vdW-DF-cx predicts that the (010) facet of orthorhombic Sr2PdCuAs4 (space group Amm2) (11.0 Å thick film) (remark: doubtful: it includes the strain energy of another functional's geometry) has a surface energy of 1.1 J m-2.

LDA predicts that the (010) facet of orthorhombic TaW3 (space group Immm) (6.7 Å thick film) (remark: doubtful: it includes the strain energy of another functional's geometry) has a surface energy of 3.8 J m-2.

HISS+SOC predicts that the (001) facet of monoclinic ScIrO4 (space group P21/c) (10.6 Å thick film) (remark: doubtful: it includes the strain energy of another functional's geometry) has a surface energy of 1.4 J m-2.

MACE-MPA-0 (machine-learned potential) gives the (110) facet of tetragonal Ta2AuAl (space group P4mm) (10.1 Å thick film) a surface energy of 1.8 J m-2.

SCAN+rVV10 gives the (010) facet of orthorhombic MgCdZnSe3 (space group Imm2) (8.3 Å thick film) (remark: doubtful: it includes the strain energy of another functional's geometry) a surface energy of 0.5 J m-2.

HSE03 predicts that the (110) facet of tetragonal Sc4PdAg3 (space group P4/mmm) (7.1 Å thick film) (remark: doubtful: it includes the strain energy of another functional's geometry) has a surface energy of 1.2 J m-2.

GGA-PBEsol gives the (101) facet of tetragonal La4YGa5 (space group P4/mmm) (14.4 Å thick film) a surface energy of 1.2 J m-2.

MACE-MPA-0 (machine-learned potential) predicts that the (100) facet of tetragonal LaIr2B2C (space group I4/mmm) (7.7 Å thick film) has a surface energy of 1.8 J m-2.

GGA-PBEsol gives the (100) facet of orthorhombic Al5P3Sb2 (space group Imm2) (4.1 Å thick film) a surface energy of 0.6 J m-2.

LDA predicts that the (110) facet of orthorhombic La2InGe (space group Amm2) (9.4 Å thick film) (remark: doubtful: it includes the strain energy of another functional's geometry) has a surface energy of 1.0 J m-2.

LDA gives the (10-10) surface of Ti3Ni3Ge2Si (space group P-62m) (21.3 Å film) (remark: doubtful: it includes the strain energy of another functional's geometry) a surface energy of 2.6 J m-2.

HSEsol+SOC predicts that the (010) facet of monoclinic AgBi2O3F (space group P21/m) (5.3 Å thick film) (remark: doubtful: it includes the strain energy of another functional's geometry) has a surface energy of 0.4 J m-2.

HISS gives the (110) surface of Mg4In2N (space group I41/amd) (7.7 Å film) (remark: doubtful: it includes the strain energy of another functional's geometry) a surface energy of 1.0 J m-2.

HSE06 predicts that the (110) facet of monoclinic Pd2Au2Cu (space group C2/m) (3.5 Å thick film) (remark: doubtful: it includes the strain energy of another functional's geometry) has a surface energy of 1.3 J m-2.

optPBE-vdW gives the (11-20) facet of rhombohedral Zr2TiVN4 (space group R3m) (6.2 Å thick film) (remark: doubtful: it includes the strain energy of another functional's geometry) a surface energy of 2.5 J m-2.

r2SCAN+D3(BJ) gives the (110) facet of tetragonal Y5Cu4Ga (space group P4/mmm) (7.3 Å thick film) (remark: doubtful: it includes the strain energy of another functional's geometry) a surface energy of 1.4 J m-2.

optB88-vdW predicts that the (010) facet of monoclinic La3In2Ga2 (space group C2/m) (8.3 Å thick film) (remark: doubtful: it includes the strain energy of another functional's geometry) has a surface energy of 1.0 J m-2.

HSE06 predicts that the (010) facet of monoclinic Mg2CdZnSe4 (space group Cm) (10.4 Å thick film) has a surface energy of 0.4 J m-2.

AM05 predicts that the (110) facet of orthorhombic Ca2CdSb2 (space group Pnma) (7.7 Å thick film) (remark: doubtful: it includes the strain energy of another functional's geometry) has a surface energy of 0.8 J m-2.

r²SCAN gives the (110) surface of V2Ir3Al (space group P4/mmm) (7.9 Å film) a surface energy of 3.0 J m-2.

HSE12s gives the (100) facet of orthorhombic VNi3 (space group Pmmn) (8.1 Å thick film) (remark: doubtful: it includes the strain energy of another functional's geometry) a surface energy of 2.3 J m-2.

HSE06 predicts that the (100) facet of tetragonal Co2WSi2 (space group I4/mmm) (7.0 Å thick film) (remark: doubtful: it includes the strain energy of another functional's geometry) has a surface energy of 2.6 J m-2.

GGA-PBEsol predicts that the (010) facet of orthorhombic Sc2PdCuAl4 (space group Amm2) (10.3 Å thick film) has a surface energy of 1.8 J m-2.

HSE06 gives the (100) facet of monoclinic Fe8Al2Si (space group C2/m) (5.0 Å thick film) (remark: doubtful: it includes the strain energy of another functional's geometry) a surface energy of 1.6 J m-2.

HISS predicts that the (110) facet of monoclinic TlInF3 (space group C2/m) (8.4 Å thick film) (remark: doubtful: it includes the strain energy of another functional's geometry) has a surface energy of 0.2 J m-2.

r²SCAN gives the (101) facet of tetragonal Hf4SiP (space group P4/mcc) (6.0 Å thick film) a surface energy of 2.2 J m-2.

HSEsol predicts that the (11-20) facet of trigonal RbNaHgF6 (space group P312) (8.8 Å thick film) (remark: doubtful: it includes the strain energy of another functional's geometry) has a surface energy of 0.0 J m-2.

GGA-PBEsol gives the (100) facet of orthorhombic Ba2CdP2 (space group Cmc21) (4.4 Å thick film) a surface energy of 0.6 J m-2.

GGA-PBEsol predicts that the (001) facet of orthorhombic ZrCuSi (space group Pnma) (7.2 Å thick film) has a surface energy of 2.5 J m-2.

LDA gives the (11-20) facet of trigonal Sr2CN2F2 (space group P-3m1) (10.0 Å thick film) a surface energy of 0.7 J m-2.

r²SCAN predicts that the (001) facet of rutile vanadium dioxide (4.2 Å thick film) has a surface energy of 1.8 J m-2.

PET-MAD-S 1.6 (machine-learned potential) predicts that the (110) facet of cubic ScRu2Bi (space group Fm-3m) (9.1 Å thick film) has a surface energy of 1.6 J m-2.